DFT results

Q: What does r2SCAN+rVV10 give for a (11-20) slab of Mo3RuCo2Si3 (P3m1) (7.9 Å film) (remark: doubtful: it includes the strain energy of another functional's geometry)?
A: The surface energy σ is 2.53 J m-2.

Q: What does GGA-PBEsol give for a (10-10) slab of W2Fe3P (P63/mmc) (8.2 Å film)?
A: The net magnetization is 0.45 μB per atom.

Q: What does HSE give for Ge substituting for O (site 1 of 2) in ZnTa2O6 (P42/mnm) (1 in 24)?
A: The substitution energy is 8.61 eV.

Task: estimate the GGA-PBEsol result for neutral interstitial Ir in Mg3Y3IrPt2 (P31m) (27-atom cell).
Answer: density of electronic states g(E) within roughly 0.4 eV on either side of the Fermi level 0.596 states/eV per atom